Calculated properties

We ran DD-PBE0 on r²SCAN geometries on an extra Y atom in hydrogenated amorphous silicon carbonitride (SiCN:H) with 21% H (mean over cells' lowest sites) (remark: not checked against measurements; the glass is a bond-switching model; the guest binds to a flaw of the glass in some cells) and found that its (3+/+) level relative to the valence band maximum is 1.48 eV and its (+/0) level relative to the valence band maximum is 3.11 eV.